Simulation summary

Q: What does r2SCAN give for KTl (Cmce, No. 64)?
A: The effective mass of electrons along the crystallographic b axis is 0.46 m_e, the electron effective mass along [100] is 0.48 m_e and the c-axis electron effective mass is 0.73 m_e.